We ran ωB97M-V//r²SCAN+rVV10 on the reaction SiH3* + H* → SiH2* + H2(g) (elimination from an adsorbed fragment; the group's H leaves with the other site's H) at the two atoms of one dimer (Si-SiH3 and Si-H) on otherwise H-covered Si(001)-2×1 (2.36 nm² cell) (remark: not checked against measurements) and found that its energy barrier is 3.19 eV and its maximum uphill energy along the full pathway through desorption, from any state to any later one is 3.19 eV.

When the etch step (*Si)GeF3 + HF(g) → *SiH + GeF4(g) (HF breaking the last Ge-Si back bond; once the site has reacted with 2 HF) on 2×1-reconstructed Si0.5Ge0.5(100) surface, one H per dimer atom (one Ge at the site coordinated before the step to F at 1.72, 1.74 and 1.74 Å and Si at 2.39 Å, 1.22 nm² simulation cell) is calculated with RPBE//r²SCAN+rVV10 (remark: r2SCAN+rVV10 missed its lab check on barriers; a lower path may exist; one random arrangement of the alloy), the forward activation barrier starting from the adsorbed reactant is 2.06 eV, the transition state energy with respect to the separated reactants is 1.97 eV and the transition-state energy relative to the adsorbed products is 1.92 eV.

When the reaction PhCOOH → C7H5O2* + H* (by O-H scission, opening one of the surface's Si-N bonds; PhCOOH = benzoic acid) on NH2/NH-terminated amorphous Si3N4 (4.3 NH2/nm², 4.3 NH/nm²) (in-plane cell area 1.16 nm²) is calculated with r²SCAN+rVV10 (remark: this method missed its lab check on barriers; its edge-sharing tetrahedra may be unusually reactive; one patch of a glass that a learned potential made; the saddle covers only part of the step; the slab has a lower form), the E_TS − E_IS, with the adsorbed state as initial state (IS) is 0.46 eV and the E_TS relative to the separated reactants is -0.72 eV.

When the reaction AlMe2(OiPr) → AlC4H10O* + CH3* (AlMe2(OiPr) = isopropoxodimethylaluminium) on amorphous SiO2 with 4.1 OH per nm² (1.45 nm² cell) is calculated with optB88-vdW//r²SCAN+rVV10 (remark: r2SCAN+rVV10 missed its lab check on barriers; one patch of a glass that a learned potential made; the adsorbed and transition states count from slightly different forms of the surface; the slab has a lower form), the E_TS − E_IS, with the adsorbed state as initial state (IS) is 3.69 eV.

We ran r²SCAN+rVV10 on the etch step *HfF5 + *O + HF(g) + HF(g) → *HfF5-F + *O-H + HF(g) (HF splitting its H-F bond over HfF5 and O, with a second HF as the proton's relay) on amorphous-phase HfO2, θ(F) = 6.7 nm⁻² (at a site where one Hf atom starts bonded to F at 1.89, F at 2.06, F at 2.09, F at 2.15, F at 2.16, O at 1.96 Å, 1.19 nm² cell) (remark: not checked against measurements; one patch of a glass that a learned potential made; one site of one small amorphous model; the barrier may be largely the molecule's release from another site; the surface is metastable, as it has a lower form) and found that its forward activation barrier starting from the adsorbed reactant is 0.52 eV, its transition state energy with respect to the separated reactants is -1.01 eV and its reverse reaction barrier with an intermediate as the initial state is 0.66 eV.

We ran HSE06-D3(BJ)//r²SCAN+rVV10 on the reaction Mo(C6H6)2 → Mo(C6H6)* + C6H6 on a-Al2O3 with an OH site density of 7.2 sites/nm² (in-plane cell area 1.11 nm²) (remark: r2SCAN+rVV10 missed its lab check on barriers; a higher saddle may lie on the way; a lower path may exist; one patch of a glass that a learned potential made; the slab has a lower form) and found that its E_TS − E_IS, with the adsorbed state as initial state (IS) is 1.85 eV.